{"compound": "SrO4Br2", "space_group": "Ccce", "method": "DD-RSH-CAM", "calculated smallest direct gap [eV]": 5.698}
{"compound": "hexagonal lithium persulfide (LiS)", "space_group": "No. 187", "method": "HSE06 hybrid DFT", "calculated smallest direct gap [eV]": 2.215}